r2SCAN with HSE06 band edges gives Cl_S in YPS (Pnma) (site 4c at 0.49 0.25 0.69, in the growth that favours it most) a formation energy at the VBM for charge state +1 of -0.57 eV and a formation energy at the VBM for charge state 0 of 0.32 eV.
r2SCAN with HSE06 band edges gives Al on Ca's site in Ca3Al2P4 (C2/c) (site 4e at 0 0.1 0.25) an E(+/0) - E_VBM of 1.28 eV, a donor ionization energy (+/0) of 0.65 eV, an acceptor ionization energy (0/-) of 1.61 eV and an E_CBM - E(0/-) of 0.32 eV.
HSE06 predicts that a (110)-oriented surface of cobalt antimony sulfide (P2_13) (top layer CoSbS, then Co, from the bulk band edges) has a conduction band minimum below the vacuum level of 4.57 eV.
r2SCAN+rVV10 with HSE06 band edges gives Cr_Hf in HfBa2Se2S2 (I4/mmm) (in the growth that favours it most) (remark: further charges may be stable) a formation energy (EF = Eg/2) of 0.43 eV.
r2SCAN+U+rVV10 predicts that Co(H2PO2)Cl·H2O (Pbca) has an E_exfol of 16.9 meV/Å², an energy of exfoliation of 29 meV/atom, a single-layer ionisation potential of 6.10 eV and a monolayer electron affinity of 2.37 eV.
HSE06 predicts that the (Si_La + Si_La) complex in A-lanthana (remark: the host may rearrange around Si_La–Si_La(-2)) has a metastable E(-/2-) - E_VBM of 3.50 eV and a metastable E_CBM - E(-/2-) of 1.80 eV.
r2SCAN+rVV10 with HSE06 band edges gives F_Se in rock-salt barium selenide an E(+/0) - E_VBM of 2.77 eV and a donor ionization energy (+/0) of 0.04 eV.
r2SCAN with HSE06 band edges gives Al_Mg in magnesium germanium nitride (I-42d) (in equilibrium with the phases into which the crystal would decompose) a formation energy at the VBM for charge state +1 of -1.53 eV and a formation energy at the VBM for charge state 0 of 2.38 eV.
HSE06 gives a (010)-oriented surface of Nb3Bi5O15 (Pnc2) (top layer O, then half a plane of O and O, from the bulk band edges) an ionisation energy of 7.51 eV.
r2SCAN with HSE06 band edges predicts that Al_Mg in Mg6Se5S (C2/m) (site 4i at 0.26 0 0.75, in the growth that favours it most) has a formation energy (EF = Eg/2) of 0.07 eV.
r²SCAN predicts that a (11-1)-oriented surface of lithium orthotantalate (P2/c) (top layer Li2O, then LiO, 2 O, LiTa, 2 O, Ta and LiO, from the bulk band edges) has a conduction band minimum below the vacuum level of 1.42 eV.
r2SCAN with HSE06 band edges gives v_Mg in LiNbO3-type magnesium metatitanate (R3c) (in the growth that favours it most) a formation energy (EF = Eg/2) of 1.83 eV.
HSE06 predicts that Ge_i in clinopyroxene magnesium metagermanate (C2/c) (remark: further charges may be stable) has an E(4+/2+) - E_VBM of 1.77 eV, an E_CBM - E(4+/2+) of 2.82 eV, an E(2+/0) - E_VBM of 3.12 eV and an E_CBM - E(2+/0) of 1.47 eV.
r²SCAN gives a (100)-oriented surface of GaCrCo2 (Fm-3m) (top layer 2 Co, then CrGa) a vacuum work function of 4.27 eV.
r2SCAN+rVV10 predicts that a neutral Te vacancy in CuBe2GaTe4 (I-42m) (Te-rich) has a formation energy before relaxation of 4.33 eV and a variation of the total magnetic moment of 0.0 Bohr magnetons.
r2SCAN+rVV10 predicts that PtMnTe4 (C2/m) has an E_exfol of 26.1 meV/Å², an energy of exfoliation of 121 meV/atom and a single-layer ionisation potential of 4.65 eV.
HSE06 predicts that the (011) surface of BaCuScS3 (Cmcm) (ending in Cu over 2 S, from the bulk band edges) has a conduction band minimum below the vacuum level of 3.89 eV.
HSE06 gives a substitutionally disordered alloy of In0.667Sc5.333WO12 (R-3) a theoretical band gap including spin-orbit coupling of 4.57 eV, a theoretical minimum direct band gap of 4.83 eV and a theoretical band gap bowing parameter of 0.20 eV.
r²SCAN predicts that silicon dioxide (Ibam) has a ΔHf of -3.02 eV per atom. Measurements on SiO2 (quartz, P3121) find a formation enthalpy of -217.5 kcal/mol (298 K).
r²SCAN gives the (001) surface of CaPtAl (Pnma) (ending in Ca over Pt) an azimuthally averaged tensile surface stress of 1.0 N/m.
r2SCAN+rVV10 predicts that a (001)-oriented surface of Ta2K3S11 (C2/c) (top layer KS (out of KS2), then S (out of KS2), K, 2 S, KS, Ta2S2, 2 S, 4 S, 2 S, Ta2S2, KS, 2 S, K, KS2, KS2 and K) has a specific surface energy of 0.25 J/m2.
r²SCAN predicts that a pair of Cd_Mg and Mg_Cd antisite defects in ordered Mg0.75Cd0.25O (Pmn2_1) (charge: 0) has a formation energy of a pair of neighbouring anti-site defects of 0.17 eV.
r²SCAN gives a (114)-oriented surface of Ga3CuAs2Se2 (P-4m2) (top layer Ga3CuAs2Se2, then Ga3CuAs2Se2, from the bulk band edges) an ionisation energy of 4.80 eV.
r²SCAN gives the (Sn_In + v_As) complex in CuAu-I ordered In0.5Ga0.5As (an ordered alloy) a metastable E(+/0) - E_VBM of 0.18 eV.